- amorphous Al2O3 on amorphous InGaZn4O7, added Si atom (bonded to 4 O at 1.58 to 1.67 Å; 3.4 Å into the amorphous InGaZn4O7 from the interface) at Si on Zn's site with added H (charge +1; 2.6 Å into the amorphous InGaZn4O7 from the interface) in a stack: PBEsol ΔSCF on HSE06 geometries (remark: atoms' shifts narrowly missed their lab check; one small model of the interface; includes a wider rearrangement of the stack) core-level Si 2p binding energy (from the valence band maximum of amorphous InGaZn4O7, calibrated to one measured line) 101.29 eV
- fcc rhodium(111) / fcc aluminum(111), listed bottom to top, strain ≤ 2.6%, close-packed rows parallel: r2SCAN (remark: this method missed its lab check; an idealized interface; it has moments that may be an artifact) work of adhesion (between the lower Rh and the upper Al) 5.13 J/m²